We ran HSE on Cd2Zn3S2Te3 (R3m) (-1% biaxial strain in the (0001) plane) and found that its perpendicular strain ε_⊥ along the (0001) normal is 0.687 %. When Pb3Si3N8 (P-6, #174) (under biaxial strain of +1.6% in the (0001) plane) is calculated with HSE, the perpendicular strain ε_⊥ along the (0001) normal is -0.381 %. We ran HSE on CsHgN3O6 (R3, #146) (under biaxial strain of -1.5% in the (0001) plane) and found that its perpendicular strain ε_⊥ along the (0001) normal is 1.610 %. When TlNO2 (P3121) (-2.4% biaxial strain in the (0001) plane) is calculated with HSE, the perpendicular strain ε_⊥ along the (0001) normal is 2.823 %. We ran HSE on Cd7STe6 (R3m) (+1% biaxial strain in the (0001) plane) and found that its perpendicular strain ε_⊥ along the (0001) normal is -0.779 %. We ran r²SCAN on Sc3O (P6322) (+0.5% biaxial strain in the (0001) plane) and found that its perpendicular strain ε_⊥ along the (0001) normal is -0.247 %. We ran r²SCAN on Zr3Ti3GaBi2 (P-62m, #189) (under biaxial strain of +2.4% in the (0001) plane) and found that its perpendicular strain ε_⊥ along the (0001) normal is -1.910 %. We ran HSE on NaBrF2 (R-3m, #166) (under biaxial strain of -2.4% in the (0001) plane) and found that its perpendicular strain ε_⊥ along the (0001) normal is 1.313 %.